Calculated properties

Q: What does r2SCAN-L give for ordered Cu2Zn0.5Cd0.5AlTe4 (Amm2, No. 38) (remark: doubtful: it includes the strain energy of another functional's geometry)?
A: The Cu2ZnAlTe4–Cu2CdAlTe4 mixing energy (I-42m endmembers as reference) is 1.965 meV/atom.